First-principles data

At the rev-vdW-DF2 level, the Sc_Ni defect 2.1 Å beneath the Al/Ni-terminated (110) surface of NiAl shows a Sc height above the topmost atoms of the clean surface of -1.75 Å, a Sc displacement from the ideal lattice site of 0.39 Å, a shortest Sc–Ni distance of 2.55 Å, a shortest Sc–Al distance of 2.66 Å, a Bader charge on Sc of 1.16 e and a maximum host-atom displacement of 0.53 Å.